HSE06 ΔSCF on r²SCAN geometries gives an In atom (neighbours O at 2.16, 2.23, 2.26, 2.27 and 2.29 Å; H at 1.80 Å; nearest metal Ga at 3.17 Å; 1.8 Å from the defect) at an O vacancy holding one H (charge -1; as H on metal; the missing O was bonded to 3 In; nearest metals In at 1.6 Å, In at 2.1 Å, In at 2.2 Å, Ga at 2.9 Å and Ga at 3.5 Å) in a-InGaZnO4 obtained at a quenching rate of 3 K ps⁻¹ (remark: not checked against measurements; a learned potential made the glass; metals trap two of the electrons, and in HSE06 such forms are almost never as stable as charge +1; without the cell's charged background, about 0.2 eV higher per unit of positive charge) an In 3d core-level binding energy shift relative to the In average in the defect-free film of 0.00 eV.